| Formula | Space group | Case | Method | Theoretical smallest direct gap [eV] |
|---|---|---|---|---|
| WMo4S5Se5 | Cm | sheet, 2 layers | rev-vdW-DF2 | 1.423 |
| CsRbO(11-20) slab | R3m | 10.3-Å-thick slab | HSE06 hybrid DFT | 1.511 |